Calculated properties

According to r²SCAN+rVV10, GaEt3 adsorbed on W(110), with half a layer of O in threefold hollows (2×1) (coverage 0.88 per nm², intact) has a Bader net charge on the adsorbed molecule or its fragments of 0.00 e and an adsorption-induced work function change of -0.29 eV.

At the CCSD(T)//ωB97X-D3(BJ) level, MoO₂Br₂ + HBr → MoO(OH)Br₃ (addition, gas phase) (remark: not checked against measurements; part of the path wasn't followed, so the barrier may be higher; its basis overbinds saddles with such heavy atoms, so the barrier is probably too low) shows an enthalpy of activation at 298 K (singlet pathway, from separated reactants) of 61.0 kJ/mol.

At the HSE06-D3(BJ)//r²SCAN+rVV10 with a CCSD(T) cluster correction level, the etch step (*O)2SiF2 + F(g) → (*O)SiF3 + *O• (F• breaking the Si-O back bond, from the Si side) on α-quartz SiO2(0001) with 9.7 F per nm² (1.44 nm² cell) (remark: this method missed its lab check on barriers; semilocal DFT tends to lower or remove radicals' barriers) shows an activation energy from the adsorbed state of 1.26 eV, an energy of the TS referenced to the separated reactants of 1.22 eV and an activation barrier in the reverse direction of 1.59 eV.

According to r²SCAN+rVV10, an α-In₂Se₃-type monolayer of GaInSe₃ (Se-Ga-Se-In-Se from the bottom) (polar form = the one with the fourfold metal at the bottom, this one polar too but AbBaC-stacked, with the cell kept at the polar form's) (remark: not checked against measurements) has an energy relative to the polar phase of 5.92 meV per 5-atom cell.

According to rev-vdW-DF2, the reaction Sc(Me-amd)Cp2* → Sc(CH3NC(CH3)NCH2)Cp2* + H* on Al/Sc-terminated Al3Sc(111) precovered with 2.5 CH3CH(CH2)CH3 per nm² (2.03 nm² cell, Me-amd: N,N'-dimethylacetamidinate) (remark: this method missed its lab check on clean surfaces' barriers) has an activation energy (E_a) relative to the adsorbed reactant state of 1.38 eV and an E_TS(covered) − E_TS(clean), both relative to the gas phase of 0.00 eV.

At the HSE06 ΔSCF on r²SCAN+rVV10 geometries level, a C atom (bonded to 3 C; 3.0 Å above the adsorbate-free surface's top heavy atom) of intact adsorbed Mg(EtCp)2 on hydroxylated (0001) surface of α-Al₂O₃ with a bridging OH density of 15.3 nm⁻² (coverage = 0.73/nm2) (remark: its lab check passed, but had no case like this; partly dissociated, with a bond stretched by over 18%) shows a binding energy E_b of the carbon 1s level with respect to the vacuum level of the surface without adsorbates (calibrated to one measured line) of 286.99 eV.

At the TASK on r²SCAN geometries level, tungsten-doped anatase TiO₂ (I41/amd), 6.25% Ti-site substitution, 1.8×10²¹ cm⁻³ (neutral dopants in a periodic supercell, undoped r2SCAN lattice parameters, without SOC) (remark: not checked against measurements) shows a ΔE on doping (lowest sublevel of the split CB edge, majority spin) of -0.367 eV, a share of spectral weight held by the lowest level resulting from the splitting of the majority-spin CBM of 51 %, a doping-induced shift of the second-lowest majority-spin CBM sublevel of 0.174 eV and a w_2 of the split conduction band minimum (majority spin) of 45 %.

At the LDA on r²SCAN+rVV10 geometries level, a (001)-cut slab of alpha-PbO₂-type GeO₂ (Pbcn) with 8 cationic layers and vacuum on both sides (indices in the a, b, c = 4.3, 5.3, 4.8 Å setting, adsorbate-free) (remark: not checked against measurements) shows a surface energy γ (mean of both faces) of 1.57 J/m2 and a relative energy with respect to the bulk rutile phase (P42/mnm) of 371.9 meV per cation.

According to B3LYP-D4/C-PCM, the first activated complex formed as HBr splits the indium–arsenic bond of In(OH)₂(H₂O)-AsH₂ (a cluster mimicking InAs) in aqueous solution (3 further explicit waters, etchant at 1 mol/L, its parts already together, a path on which the metal first binds the new group; at this point: In-Br forms) has a magnitude of the imaginary frequency ν‡ of 39 cm-1.

According to HSE, a Bi-for-Si substitution (Bi_Si) in N₂OSi₂ [Cmc2₁, orthorhombic] (most stable geometry for each charge state) (remark: the supercell may bias an open shell's anisotropy; not checked against measurements) has a lowest principal elastic dipole moment at charge 0 (positive sign: defect expands the lattice) of 7.1 eV, a middle principal value of the elastic dipole tensor P_ij at q = 0 (positive = expands the crystal) of 10.3 eV and a highest principal component of the elastic dipole tensor, P_max (charge state 0, positive for expansion of the host) of 21.7 eV.

At the r²SCAN level, C at the Σ9 symmetric tilt GB in fcc Rh with boundary plane (114) and tilt axis [1-10] (solute coverage 0.82 atoms/nm²) (remark: this method missed its lab check) shows a solute segregation energy from its most stable site in bulk Rh to the most favourable segregation site (negative for exothermic segregation) of -0.56 eV.

At the r²SCAN level, O-deficient site (V_O) with 2 H added, close to the monoclinic HfO₂(001)/a-SiO₂ interface (0.7 Å from interface 1 in m-HfO₂) (remark: one site in one model; a metastable level in HSE06; the passivant doesn't stay bonded at the defect; its depth differs with its charge; the same calculation in HSE06 missed its lab check) shows a (+3/+2) charge transition level above the VBM of monoclinic HfO₂ of 0.50 eV.

At the r²SCAN level, Cr diffusing by the vacancy mechanism in AlRu [Pm-3m, cubic] (Al-site species + V_Al pair, chemical-potential range cut off by elemental precipitation or spontaneous vacancies, stability against other compounds not imposed) (remark: this method missed its lab check; the vacancy wasn't relaxed in its final electronic state; diffusion in real samples may be far faster) shows an activation energy for diffusion including vacancy formation in the ruthenium-rich limit of 6.00 eV and an activation energy for diffusion including vacancy formation in the aluminum-rich limit of 7.42 eV.

According to HSE, an Y-for-Hf substitution complexed with a H interstitial defect (Y_Hf–Hᵢ) in HfO₄Zr [Pc, monoclinic] (ordered alloy, lowest-energy configuration for each charge state) (remark: not checked against measurements) has a lowest principal elastic dipole moment at charge -2 and E_F = E_v (positive sign: defect expands the lattice) of 4.6 eV, an elastic dipole tensor, middle principal component, q = -2, E_F at VBM, positive if the defect expands the lattice of 11.6 eV and a maximum eigenvalue of the elastic dipole tensor P_ij for q = -2 and E_F = E_VBM (positive = expansive) of 22.8 eV.

According to rev-vdW-DF2, CH3CH(CH3)NCHCH adsorbed on Al-terminated Ni2Al3(10-11) (remark: this method missed its lab check) has a formation energy referenced to gas-phase CH₄, NH₃ and H₂ of 2.74 eV.

At the DD-r²SCAN level, a Ge-for-Y substitution (Ge_Y) in cubic O₃Y₂ [Ia-3, cubic] (6-fold O-coordinated Y site, mean distance 2.28 Å, total magnetic moment 1 μB for q = 0 and 0 μB for q = -1) (remark: one charge is never the lowest (negative U); one vibration describes it poorly; such barriers missed their lab check, and real ones can be far lower) shows a classical thermal barrier for electron capture from the 1D configuration-coordinate model, starting charge state 0 of 0.62 eV and a Marcus barrier for electron capture in charge state 0 of 0.26 eV.

At the TASK on r²SCAN geometries level, S-substituted 3C-SiC (F-43m) at a doping level of 1.5×10²¹ atoms/cm³ (3.12% of C lattice positions) (neutral dopants in a periodic supercell, undoped r2SCAN lattice parameters, without SOC) (remark: not checked against measurements; the Fermi level is uncertain) shows a Fermi energy measured from the bottom of the conduction band of 0.860 eV.

According to r²SCAN ΔSCF on r²SCAN+rVV10 geometries, a Si atom (bonded to 4 C) of intact adsorbed SiMe4 on bare β-Si₃N₄ (0001) surface (coverage = 0.67/nm2) (remark: not checked against measurements; the surface is metastable, as it has a lower form; at best metastable, as a reacted form is lower) has a core-level Si 2p3/2 binding-energy shift (relative to Si bonded to 4 C in gaseous SiMe4) of 0.96 eV, an initial-state part of the Si 2p3/2 shift (relative to Si bonded to 4 C in gaseous SiMe4) of 2.16 eV and a final-state (screening) part of the Si 2p3/2 shift (relative to Si bonded to 4 C in gaseous SiMe4) of -1.20 eV.

At the HSE06 on r²SCAN+rVV10 geometries level, zinc blende Al₀.₇₅Sc₀.₂₅N co-doped with 8.33% Mg and 8.33% Hf on the cation sites (fully relaxed, single Al₂₈Sc₁₂Hf₄Mg₄N₄₈ SQS) (remark: not checked against measurements) shows an energy relative to the wurtzite-type (B4) structure of 124.7 meV per formula unit.

At the G0W0@ωB97X-D3(BJ)//ωB97X-D3(BJ) level, gaseous SiMe3(O2CH) (name: (formato)trimethylsilane) shows an ionisation energy of occupied level 7, counted from the highest, degenerate levels grouped of 14.1 eV, an ionisation energy of occupied level 8, counted from the highest, degenerate levels grouped of 14.6 eV, an ionisation energy of occupied level 9, counted from the highest, degenerate levels grouped of 14.7 eV, an ionisation energy of occupied level 10, counted from the highest, degenerate levels grouped of 15.3 eV, an ionisation energy of occupied level 11, counted from the highest, degenerate levels grouped of 15.6 eV and an ionisation energy of occupied level 12, counted from the highest, degenerate levels grouped of 16.6 eV.

At the r²SCAN level, a near-interface N dangling bond back-bonded to two Si and one Ga for Si₃N₄ on polar GaN faces (1.3 Å into the amorphous Si3N4 from interface 1, the Ga face, (0001), of GaN against Si3N4, Fermi level at the VBM of GaN, against H2 molecules) (remark: one site in one model; the carrier is trapped on other atoms nearby; not checked against measurements) shows a defect formation energy at charge 0, measured from the H-passivated configuration of the site of 2.03 eV.

At the r²SCAN+rVV10//rev-vdW-DF2 level, the reaction Cu(hfac)2* → Cu(hfac)* + hfac* on Al-terminated θ-CuAl2(001) precovered with 21.9 Cu per nm² (1.83 nm² cell, hfac: hexafluoroacetylacetonate) (remark: the same calculation in rev-vdW-DF2 missed its lab check on clean surfaces' barriers; the surface itself rearranges; the layer rearranges into a lower form than its reference; it may split as it lands; counts from the reactant's rearranged layer; the layer is metastable; only an estimate, as no saddle converged) shows an activation energy (E_a) relative to the adsorbed reactant state of 0.14 eV.

At the r²SCAN+rVV10 level, a free-standing (111) film of 6 cation layers cut from monoclinic (P21/c) HfO2 (bare, doped with 2 Gd for Hf and 1 O vacancy per 49 Å² cell, dopants in the second cation layer) (remark: not checked against measurements) shows an energy of solution of bixbyite Gd₂O₃ with formation of monoclinic HfO₂ of 0.148 eV per Gd and a doping-induced change in the vacuum level difference (dopant-side surface minus opposite surface) of -0.83 eV.

According to r²SCAN on HSE06 geometries, antisite In on the P sublattice (In_P) in zinc-blende InP [F-43m, cubic] (charge +1, spin 3/2, about Td symmetry, nucleus: In with 3 P at 2.54 Å and 1 In at 2.84 Å, 2.84 Å from the atom with the most spin, mean of 4 alike) has a Voronoi atomic spin population ρ of 0.205 electrons.